amorphous Ga-Zn-O with Ga:Zn = 1:1, O atom (bonded to 2 Ga and 2 Zn; 3.59 Å from the defect) at an O vacancy (charge 0; the missing O was bonded to 1 Ga and 2 Zn; nearest metals Zn at 1.4 Å, Ga at 1.7 Å, Zn at 1.9 Å, Ga at 3.1 Å and Ga at 3.4 Å) by HSE06 on r2SCAN geometries (remark: such values missed their lab check; a learned potential made the glass) → ¹⁷O NMR quadrupolar coupling parameter C_Q 2.57 MHz
amorphous In-Zn-O with In:Zn = 1:1, O atom (bonded to 4 Zn; 2.00 Å from the defect) at an O vacancy (charge +2; the missing O was bonded to 1 In and 2 Zn; nearest metals Zn at 2.0 Å, Zn at 2.1 Å, In at 2.2 Å, Zn at 3.4 Å and Zn at 3.6 Å) by DFT (r2SCAN) (remark: such values missed their lab check; a learned potential made the glass) → ¹⁷O NMR quadrupolar coupling parameter C_Q 0.78 MHz, asymmetry ηQ of the quadrupole coupling tensor 0.78
amorphous In-Zn-O with In:Zn = 2:1, O atom (bonded to 4 In; 2.73 Å from the defect) at an O vacancy holding one H (charge -1; as H on metal; the missing O was bonded to 3 In and 1 Zn; nearest metals In at 1.8 Å, In at 2.3 Å, Zn at 2.7 Å, In at 3.7 Å and In at 3.8 Å) by LAK on r2SCAN geometries (remark: such values missed their lab check; a learned potential made the glass; it may ionize in a larger cell; metals trap two of the electrons, and in HSE06 such forms are almost never as stable as charge +1) → ¹⁷O NMR quadrupolar coupling parameter C_Q 2.11 MHz
non-crystalline In–Ga–Zn oxide with [In]:[Ga]:[Zn] = 3:2:1, O atom (bonded to 1 In and 2 Ga; 2.68 Å from the defect) at interstitial H (charge +1; as a hydroxyl; nearest metals Ga at 2.4 Å, Zn at 2.5 Å, Ga at 2.8 Å, Zn at 2.9 Å and Ga at 3.1 Å) by DFT (r2SCAN) (remark: such values missed their lab check; a learned potential made the glass; the sign means little, as η is near 1) → ¹⁷O NMR quadrupolar coupling parameter C_Q 4.55 MHz, asymmetry ηQ of the quadrupole coupling tensor 0.99
amorphous In-Ga-O with In:Ga = 2:1, O atom (bonded to 1 In and 2 Ga; 3.71 Å from the defect) at interstitial H (charge +1; as a hydroxyl; nearest metals Ga at 2.4 Å, In at 2.6 Å, Ga at 2.7 Å, In at 2.7 Å and Ga at 2.8 Å) by LAK on r2SCAN geometries (remark: such values missed their lab check; a learned potential made the glass) → ¹⁷O NMR quadrupolar coupling parameter C_Q 5.22 MHz
non-crystalline In–Ga–Zn oxide with [In]:[Ga]:[Zn] = 1:4:1, O atom (bonded to 3 Ga; 2.56 Å from the defect) at an O vacancy holding one H (charge +1; as H on metal; the missing O was bonded to 1 In, 1 Ga and 1 Zn; nearest metals Ga at 2.1 Å, Zn at 2.1 Å, In at 2.7 Å, Ga at 2.7 Å and Zn at 3.1 Å) by DFT (r2SCAN) (remark: such values missed their lab check; a learned potential made the glass) → ¹⁷O NMR quadrupolar coupling parameter C_Q 4.11 MHz, asymmetry ηQ of the quadrupole coupling tensor 0.72
amorphous Ga-Zn-O with Ga:Zn = 5:1, O atom (bonded to 2 Ga and 1 Zn at 1.81 to 2.27 Å), defect-free, quenched sample 6 by HSE06 on r2SCAN geometries (remark: such values missed their lab check; a learned potential made the glass; the sign means little, as η is near 1) → ¹⁷O NMR quadrupolar coupling parameter C_Q -3.89 MHz
amorphous In-Ga-Zn oxide (In:Ga:Zn = 2:3:1), O atom (bonded to 3 In and 1 Ga; 4.00 Å from the defect) at interstitial H (charge -1; as a hydroxyl; nearest metals Ga at 2.6 Å, Ga at 2.6 Å, Ga at 2.8 Å, Ga at 3.4 Å and Zn at 3.4 Å) by LAK on r2SCAN geometries (remark: such values missed their lab check; a learned potential made the glass; it may ionize in a larger cell; metals trap two of the electrons, and in HSE06 such forms are almost never as stable as charge +1; the sign means little, as η is near 1) → ¹⁷O NMR quadrupolar coupling parameter C_Q 2.57 MHz
amorphous Ga-Zn-O with Ga:Zn = 2:1, O atom (bonded to 2 Ga; 2.93 Å from the defect) at an O vacancy (charge 0; the missing O was bonded to 3 Ga; nearest metals Ga at 1.4 Å, Ga at 1.6 Å, Ga at 2.0 Å, Zn at 3.4 Å and Ga at 3.5 Å) by LAK on r2SCAN geometries (remark: such values missed their lab check; a learned potential made the glass) → ¹⁷O NMR quadrupolar coupling parameter C_Q -5.82 MHz